Simulation summary

Task: estimate the Meep, on r2SCAN result for Mn12Ge5 (R32).
Answer: wire-grid extinction ratio (ER) at λ = 248 nm 30.6 dB and pass-axis transmittance of the wire grid at 248 nm 45 %

Task: estimate the Meep, on r2SCAN+U with the gap of VASP's G0W0 from r2SCAN result for Mn2VO5 (C2/c) (gap: G0W0, wavelength: 248, period: 100, width: 30, height: 150).
Answer: wire-grid extinction ratio (ER) at λ = 248 nm 25.1 dB and pass-axis transmittance of the wire grid at 248 nm 47 %

Q: What does an index that was given by hand give for TiWB2 (Amm2) (gap: HSE06, wavelength: 248, period: 100, width: 30, height: 150) (remark: with an index that was given by hand)?
A: The wire-grid extinction ratio (ER) at λ = 248 nm is 30.7 dB, the pass-axis transmittance of the wire grid at 248 nm is 46 %, the film refractive index at 248 nm is 2.13 and the film k at 248 nm is 2.35.

Q: What does Meep, on r2SCAN+U with the gap of HSE06 give for Al3Fe5Ca8O20 (P1)?
A: The wire-grid extinction ratio (ER) at λ = 248 nm is 11.6 dB and the pass-axis transmittance of the wire grid at 248 nm is 65 %.

Task: estimate the Meep, on r2SCAN+rVV10 result for Sn2Zn3Mg2 (R3m).
Answer: wire-grid extinction ratio (ER) at λ = 248 nm 16.2 dB and pass-axis transmittance of the wire grid at 248 nm 55 %

Q: What does Meep, on r2SCAN+rVV10 with the gap of HSE06 give for barite-type CrPbO4?
A: The wire-grid extinction ratio (ER) at λ = 248 nm is 19.0 dB and the pass-axis transmittance of the wire grid at 248 nm is 54 %.

Task: estimate the Meep, on r2SCAN with the gap of HSE06 result for InMgCuTe3 (Cm).
Answer: wire-grid extinction ratio (ER) at λ = 248 nm 41.6 dB and pass-axis transmittance of the wire grid at 248 nm 42 %

Q: What does Meep, on r2SCAN+U with the gap of HSE06 give for gamma-FeO2H (Cmc21)?
A: The wire-grid extinction ratio (ER) at λ = 248 nm is 17.6 dB and the pass-axis transmittance of the wire grid at 248 nm is 56 %.

Q: What does Meep, on r2SCAN give for Bi-V?
A: The wire-grid extinction ratio (ER) at λ = 248 nm is 13.3 dB and the pass-axis transmittance of the wire grid at 248 nm is 46 %.

Task: estimate the Meep, on r2SCAN+D4 result for SbP (R3m).
Answer: wire-grid extinction ratio (ER) at λ = 248 nm 22.3 dB and pass-axis transmittance of the wire grid at 248 nm 48 %

Q: What does Meep, on r2SCAN+rVV10 give for Sn2Ag2Ba (I4/mmm)?
A: The wire-grid extinction ratio (ER) at λ = 248 nm is 22.4 dB and the pass-axis transmittance of the wire grid at 248 nm is 44 %.

Task: estimate the Meep, on r2SCAN result for YCu4Al2 (I4/mmm).
Answer: wire-grid extinction ratio (ER) at λ = 248 nm 21.1 dB and pass-axis transmittance of the wire grid at 248 nm 46 %

Task: estimate the Meep, on r2SCAN result for Ti2LiN (P63/mmc).
Answer: wire-grid extinction ratio (ER) at λ = 248 nm 21.0 dB and pass-axis transmittance of the wire grid at 248 nm 43 %

Q: What does Meep, on r2SCAN give for Bi6VO12 (R-3)?
A: The wire-grid extinction ratio (ER) at λ = 248 nm is 32.6 dB and the pass-axis transmittance of the wire grid at 248 nm is 45 %.

Q: What does Meep, on r2SCAN+D4 give for ikunolite (Bi4S3)?
A: The wire-grid extinction ratio (ER) at λ = 248 nm is 23.2 dB and the pass-axis transmittance of the wire grid at 248 nm is 55 %.

Task: estimate the Meep, on r2SCAN with the gap of HSE06 result for V2MnO5 (Cmcm).
Answer: wire-grid extinction ratio (ER) at λ = 248 nm 14.6 dB and pass-axis transmittance of the wire grid at 248 nm 60 %